{"formula": "TaMnPt6", "sg": "P4/mmm", "xc": "rVV10", "bulk modulus B_0 [GPa]": 223}
{"formula": "ordered Cd0.25Hg0.5Zn0.25Te", "sg": "#160", "xc": "GGA-PBEsol", "V/N [Å³/atom]": 26.0}
{"formula": "Y3Sc3RhPbSi", "sg": "#174", "case": "-3.6% (0001) biaxial strain, out-of-plane dimension fixed", "xc": "r²SCAN", "calculated band gap [eV]": 0.00}
{"formula": "Rh3Ru5", "sg": "#10", "case": "pressurized to 6 GPa", "xc": "r²SCAN", "electronic DOS in a window of about ±0.2 eV centered on the Fermi energy [states/eV per atom]": 0.926}
{"formula": "RuGa2Al6", "sg": "#189", "xc": "LDA", "electronic DOS in a window of about ±0.2 eV centered on the Fermi energy [states/eV per atom]": 0.276}
{"formula": "HfCrN", "sg": "#129", "case": "+2% uniaxial strain parallel to [001]", "xc": "GGA-PBEsol", "electronic DOS in a window of about ±0.2 eV centered on the Fermi energy [states/eV per atom]": 0.515, "E(ε) − E(0) [meV atom⁻¹]": 5.414, "uniaxial tensile stress (negative in compression) [GPa]": 7.570}
{"formula": "YHfIr2", "sg": "#123", "xc": "LDA", "electronic DOS in a window of about ±0.2 eV centered on the Fermi energy [states/eV per atom]": 0.686, "mean Fermi speed [10⁵ m/s]": 4.081}
{"formula": "C3HBrTe3", "sg": "#14", "case": "pressurized to 4 GPa", "xc": "LDA", "calculated minimum direct energy gap [eV]": 1.041}
{"formula": "RuCo2Ni2Si10", "sg": "#160", "case": "(0001) in-plane biaxial strain of -1.2%", "xc": "HSE06", "calculated band gap [eV]": 0.00}
{"formula": "CoTi2Si2", "sg": "C2/m", "xc": "PET-OMat-S (machine-learned potential)", "frequency of the lowest Γ-point optical mode (negative values denote imaginary frequencies) [1/cm]": 142.0}
{"formula": "calcium tetraborate (CaB4O7)", "sg": "#63", "case": "(001) in-plane biaxial strain of +2.4%", "xc": "GGA-PBEsol", "electron effective mass [m_0]": 0.69}
{"formula": "ordered LaAs0.8P0.2", "sg": "#166", "xc": "SevenNet-l3i5 (machine-learned potential)", "ΔE_f [eV/atom]": -1.61}
{"formula": "MnPtO4", "sg": "#12", "xc": "rev-vdW-DF2", "total magnetic moment per atom [μB per atom]": 0.50}
{"formula": "tetragonal Nb4N3", "experimental value": "Nb4N3 (tetragonal, I4/mmm): band gap = 0 eV (a metal, no gap)", "xc": "vdW-DF3-opt2", "calculated band gap [eV]": 0.00}
{"formula": "Ti3WN6", "sg": "#36", "case": "at the lattice parameters of Zr3WN6", "xc": "HSE06", "calculated minimum direct energy gap [eV]": 2.165}
{"formula": "ordered Sn0.75Si0.75Ge0.5C", "sg": "#156", "case": "pressurized to 1 GPa", "xc": "rVV10", "V/N [Å³/atom]": 17.3}